At the r²SCAN level, Nb3Rh4Pd (Pmma) shows an imaginary dielectric function ε$_2$ (interband only) at 0.5 eV of 124, an imaginary dielectric function ε$_2$ (interband only) at 0.75 eV of 86, an imaginary dielectric function ε$_2$ (interband only) at 1 eV of 64, an imaginary dielectric function ε$_2$ (interband only) at 1.25 eV of 49, an imaginary dielectric function ε$_2$ (interband only) at 1.5 eV of 37 and an imaginary dielectric function ε$_2$ (interband only) at 2 eV of 32.
According to r²SCAN, CrIr$_2$Pd (R-3m) has a T$_{CW}$ of -1140 K.
At the r²SCAN level, Hf$_2$K$_3$NaS$_6$ (C2/m) shows a CBM effective mass of 1.10 m_e.
According to r²SCAN+rVV10, C$_{12}$H$_{10}$O$_2$S$_2$ (P2$_1$/c) has a 2p orbital population per C atom (occupied states) of 2.8, a C 2p-band center vs. VBM (occupied states) of -4.50 eV, a 1s orbital population per H atom (occupied states) of 0.7, a H 1s-band center vs. VBM (occupied states) of -5.53 eV, a 2p orbital population per O atom (occupied states) of 4.6 and an O 2p-band center vs. VBM (occupied states) of -2.91 eV.
According to r²SCAN, Na$_5$O$_6$Pu (C2/m) has an absolute local spin moment on Pu including SOC of 1.09 μB and a total spin magnetic moment with spin-orbit coupling of 0.97 μB per formula unit.
According to r²SCAN, HfInRh$_4$Zn$_2$ (P4/mmm) has a main component V$_{zz}$ of the EFG tensor at In of 0.45 ×10²¹ V/m², a quadrupole asymmetry parameter for indium of 0.00, a size of the In NMR quadrupolar coupling C$_Q$ of 8.36 MHz and a highest nuclear quadrupole resonance frequency of indium of 1.39 MHz.
According to HSE, Fe10O9F11 (Pm) has a calculated band gap of 1.70 eV.
According to r²SCAN shifted to the HSE06 gap, O$_3$PbRb$_2$ (Cmc2$_1$) has a n(0) of 1.88, an optical permittivity ε$_{opt}$ of 3.53, an index of refraction at 589 nm of 1.97, a double refraction at long wavelengths of 0.061, a double refraction for 589 nm light of 0.085 and an Abbe coefficient of 10.